First-principles data

When orthorhombic CsGaP (Immm, #71) is calculated with HSE06, the calculated direct gap E$_{g}$^dir is 1.23 eV, the density is 3.85 g/cm3 and the E$_{compound}$ − E$_{competing}$ phases is 47 meV per atom.
We ran r2SCAN+D4 on As4Se3 (Pnma) and found that its highest Γ-point phonon frequency without LO–TO splitting is 279 cm^-1, its fraction of the total IR intensity in the strongest line is 20 %, its integrated intensity of the strongest infrared band is 41 km/mol per formula unit and its volume-normalized sum of all IR mode intensities is 1.03 km/mol per Å³.